Simulation summary

| Formula | Space group | System | Functional | Remark | Result | experimental value |
|---|---|---|---|---|---|---|
| Mg₂As₂O₇ | P1̄ | - | r2SCAN | doubtful | hole eff. mass (directional harmonic avg.) 3.939 m₀ | - |
| K5H4Cl | R-3m | - | vdW-DF3-opt2 | doubtful | hole eff. mass (directional harmonic avg.) 2.409 m₀ | - |
| WMoO6 | R3m | -1.5% biaxial strain in the (0001) plane | HSE06 | doubtful | hole eff. mass (directional harmonic avg.) 1.565 m₀ | - |
| Ga6S2OSe6 | Imm2 | - | r2SCAN | doubtful | hole eff. mass (directional harmonic avg.) 0.754 m₀ | - |
| MgPb₃Se₄ | R3̄m | -0.75% strain applied along the [11̄00] axis | r2SCAN | - | hole eff. mass (directional harmonic avg.) 0.176 m₀; E(ε) − E(0) 0.293 meV per atom; uniaxial stress (tension positive) -0.439 GPa | - |
| ordered SnZnSe₀.₅Te₁.₅ | P3m1 | - | GLLB-SC | - | hole eff. mass (directional harmonic avg.) 0.474 m₀ | - |
| C7H8As2O2 | Cc | - | r2SCAN+D3(BJ) | doubtful | hole eff. mass (directional harmonic avg.) 2.850 m₀ | - |
| ordered Ba₀.₅Sr₀.₅PbTe₂ | P2/m | - | LDA | - | hole eff. mass (directional harmonic avg.) 0.264 m₀ | - |
| SrZrN2 | I-42d | at 4.5 GPa | PBEsol | - | hole eff. mass (directional harmonic avg.) 0.969 m₀ | - |
| ordered Mg₀.₂₅Hg₀.₇₅S | R3m | - | TASK | - | hole eff. mass (directional harmonic avg.) 0.287 m₀ | - |
| ScBr₂I | C2/m | +2.4% equibiaxial strain in (001), other strain components zero | LDA | - | hole eff. mass (directional harmonic avg.) 0.893 m₀ | - |
| Al₆S₂OSe₆ | Imm2 | - | HLE16 | - | hole eff. mass (directional harmonic avg.) 3.396 m₀ | - |
| LiSr2AuO4 | P4/mmm | +1% biaxial strain in the (001) plane | WC | - | hole eff. mass (directional harmonic avg.) 1.311 m₀ | - |
| AuLa₂LiO₂Te₂ | P4̄m2 | in the LiLa₂AuO₂Se₂ lattice | PBEsol | - | hole eff. mass (directional harmonic avg.) 0.322 m₀; GH 40.75 GPa; aggregate Young's modulus Y (VRH) 108.7 GPa; second-order elastic constant C11 189.8 GPa; second-order elastic constant C12 88.93 GPa | - |
| C₁₃H₁₁Br₂N₂Sb | Cm | -0.8% isotropic strain within the (001) plane | r2SCAN | doubtful | hole eff. mass (directional harmonic avg.) 4.403 m₀ | - |
| BeMg4Se5 | I-4 | - | r2SCAN | - | hole eff. mass (directional harmonic avg.) 0.526 m₀ | - |
| Ga7AlS8 | P3m1 | +2% biaxial strain in the (0001) plane, other dimensions held | rVV10 | - | hole eff. mass (directional harmonic avg.) 0.377 m₀; E(ε) − E(0) 7.225 meV per atom; ⟨σ∥⟩ (tension positive) 2.473 GPa | - |
| cyclohexaselenium (Se) | - | - | PBEsol+D3+SOC | - | hole eff. mass (directional harmonic avg.) 1.202 m₀ | Se (trigonal, P3121): hole mass = 1.4 m_e (density-of-states) |
| AgHF₂ | P6₃/mmc | +0.8% isotropic strain within the (0001) plane | PBEsol | doubtful | hole eff. mass (directional harmonic avg.) 5.006 m₀ | - |
| C₁₆H₁₁N₃ | P1̄ | at 3 GPa | HLE16 | - | hole eff. mass (directional harmonic avg.) 2.508 m₀ | - |
| C2H3N | P21/c | at 3 GPa | r2SCAN+D3(BJ) | doubtful | hole eff. mass (directional harmonic avg.) 3.018 m₀ | - |
| In4Ga2Se5S | P3m1 | -2.4% uniaxial strain along [1-100] | rev-vdW-DF2 | - | hole eff. mass (directional harmonic avg.) 0.135 m₀; E(ε) − E(0) 3.178 meV per atom; uniaxial stress (tension positive) -1.490 GPa | - |
| Pb5S2SeTe2 | I4mm | +2.4% biaxial strain in the (110) plane | BLYP | doubtful | hole eff. mass (directional harmonic avg.) 0.389 m₀ | - |
| Sc₂Se₂Te | Immm | -1% isotropic strain within the (001) plane | SCAN+rVV10 | - | hole eff. mass (directional harmonic avg.) 0.241 m₀; E(ε) − E(0) 2.591 meV per atom; ⟨σ∥⟩ (tension positive) -1.343 GPa | - |